Relaxed structures from a DFT study of the reaction SiH3N(CH3)2* → SiH2N(CH3)2* + H* on Si-terminated TaSi2(10-12) precovered with 15.7 F per nm²

They can include metastable forms and reference structures, such as a clean host or a free molecule. Learned potentials proposed many of the starting structures, and made any amorphous part.

A slab (F24Si60Ta27), relaxed in rev-vdW-DF2 with the first 45 atoms held:
111
Lattice="14.3049 0 0 -4.6427 10.6756 0 0 0 27.5" pbc="T T F"
Si 10.787 1.638 6
Si 6.519 2.264 6.038
Si -0.298 5.197 6
Si 9.74 5.822 6.038
Si 2.923 8.755 6
Si -1.344 9.381 6.038
Si 13.721 0.529 6.488
Si 2.636 4.087 6.488
Si 5.857 7.646 6.488
Ta 8.317 0.564 6.88
Si 4.068 1.101 6.86
Ta 11.538 4.123 6.88
Si 7.289 4.66 6.86
Ta 0.454 7.681 6.88
Si 10.509 8.218 6.86
Ta 0.257 3.004 7.31
Ta 3.478 6.563 7.31
Ta 6.698 10.121 7.31
Ta 1.67 0.107 7.74
Ta 4.891 3.665 7.74
Ta 8.112 7.224 7.74
Si 9.069 3.049 7.759
Si -2.015 6.607 7.759
Si 1.205 10.166 7.759
Si 12.182 1.921 8.132
Si 1.098 5.48 8.132
Si 4.319 9.038 8.132
Si 6.761 2.045 8.581
Si 2.493 2.671 8.62
Si 9.981 5.604 8.581
Si 5.714 6.229 8.62
Si -1.103 9.162 8.581
Si 8.935 9.788 8.62
Si 9.695 0.936 9.069
Si -1.389 4.494 9.069
Si 1.831 8.053 9.069
Si 0.042 1.508 9.442
Si 3.263 5.067 9.442
Si 6.483 8.625 9.442
Ta 4.291 0.971 9.461
Ta 7.512 4.53 9.461
Ta 10.733 8.088 9.461
Ta 10.536 3.411 9.891
Ta -0.548 6.97 9.891
Ta 2.672 10.528 9.891
Ta 11.919 0.504 10.275
Si 5.037 3.451 10.35
Ta 0.839 4.069 10.27
Ta 4.096 7.656 10.312
Si -2.831 10.575 10.346
Si 8.282 7.018 10.358
Si 8.175 2.332 10.749
Si 11.344 5.88 10.739
Si 0.304 9.461 10.7
Si 2.75 2.497 11.192
Si 12.772 3.056 11.239
Si 5.948 6.037 11.194
Si 1.746 6.654 11.166
Si 9.191 9.611 11.172
Si 4.909 10.237 11.258
Si 8.949 4.918 11.641
Si 5.683 1.375 11.677
Si -2.212 8.542 11.673
Ta 6.766 8.514 11.921
Ta 0.33 1.407 11.977
Ta 3.546 4.936 11.973
Si -0.852 5.43 12.046
Si 10.316 1.93 12.119
Si 2.501 9.048 12.149
Ta 3.31 0.259 12.403
Ta 6.649 3.858 12.423
Ta 9.793 7.378 12.433
Ta 0.06 7.877 12.766
Si 12.376 0.788 12.945
Ta 7.898 0.939 12.927
Ta 11.155 4.37 12.909
Si 1.215 4.571 12.884
Si 4.501 7.967 13.024
Si 7.209 6.386 13.497
Si 0.915 10.201 13.505
F 0.758 3.057 13.608
F 3.974 6.427 13.612
F 7.274 9.919 13.568
Si -2.232 7.124 13.933
Si -3.891 10.628 14.05
F 3.49 1.834 14.127
Si 3.877 3.473 14.067
F 9.817 9.055 14.097
F 8.785 6.639 14.259
F -2.262 10.271 14.353
F 5.482 3.283 14.484
Si 8.096 3.604 14.53
F 9.639 4.261 14.561
Si 4.232 9.778 14.584
F 6.191 0.51 14.709
F 11.875 5.581 14.684
F 12.119 1.27 14.771
F 8.561 2.007 14.849
F 6.39 6.487 14.901
Si 0.807 6.773 14.943
Si 12.076 2.994 15.037
F -2.47 7.919 15.326
F 0.356 0.452 15.511
F 3.26 3.933 15.467
F 5.535 9.966 15.506
F -0.789 3.221 15.684
F 2.229 6.774 15.658
F 3.136 9.269 15.659
F 7.616 4.017 15.99
F -0.086 5.974 15.997
F 11.093 2.957 16.298
